[HSE06 at r2SCAN's lattice] wurtzite AlN (P63mc), Sc on Al's site next to interstitial N, charge -1, Cs symmetry: bond length N-N (at the defect) = 1.466 Å